| Crystal | Method | Remark | Result |
|---|---|---|---|
| R-3m GaGeTe(0001) on P3121 BiPO4(0001) | r2SCAN+rVV10 | - | work of separation 0.292 J/m²; shortest distance across 3.03 Å; interface dipole -0.405 eV |
| Pnma TaVO5(010)/Pmn2_1 Cu2ZnSiS4(010) | r2SCAN+rVV10 | - | work of separation 0.440 J/m²; shortest distance across 1.70 Å; interface dipole 1.00 eV |
| Mo(110)/Ga2O3(0001) (corundum structure) | r2SCAN+rVV10 | this method failed a lab check: a work of adhesion's change between two substrates | work of separation 1.82 J/m²; work of adhesion (at most twice the metal's surface energy) 1.82 J/m²; contact angle 117 degrees |
| I4/mcm Ta2Si(112)/C2/m NbAs2(10-1) | r2SCAN+rVV10 | - | work of separation 2.72 J/m²; shortest distance across 2.43 Å; contact potential -1.23 eV |
| F-43m ScNiSb(100)/I-42m Cu2HgSiTe4(001) | r2SCAN+rVV10 | - | work of separation 1.82 J/m²; shortest distance across 2.56 Å; interface dipole -0.225 eV |
| P42/mnm TaO2(100) on P21/m Ta2Se3(10-1) | r2SCAN+rVV10 | - | work of separation 0.416 J/m²; shortest distance across 2.26 Å; contact potential 0.431 eV |
| P6_3/mmc WSe2(0001)/I4/mmm Ba2HfS4(110) | r2SCAN+rVV10 | - | work of separation 0.220 J/m²; shortest distance across 3.11 Å; interface dipole -0.0484 eV |
| Im-3m Ta(110) on Fm-3m CoSi2(111) | r2SCAN+rVV10 | - | work of separation 4.38 J/m²; shortest distance across 2.44 Å; contact potential -0.246 eV |
| C2/c Y2MoO6(110)/I-42d CuInS2(103) | r2SCAN+rVV10 | - | work of separation 0.849 J/m²; shortest distance across 2.14 Å; interface dipole -0.820 eV |
| I222 Ag2BaSnSe4(010) on F-43m InP(111)A, fit 2 | r2SCAN+rVV10 | - | work of separation 0.847 J/m²; shortest distance across 2.32 Å; interface dipole 0.323 eV |
| P2_1/m Nb2Se3(10-1)/P6_3/mmc Ru(0001) | r2SCAN+rVV10 | - | work of separation 1.91 J/m²; shortest distance across 2.45 Å; contact potential -0.305 eV |
| R-3m RbHoS2(10-14) on Pnma BaCu2S2(001) | r2SCAN+rVV10 | - | work of separation 1.35 J/m²; shortest distance across 2.26 Å; interface dipole -1.75 eV |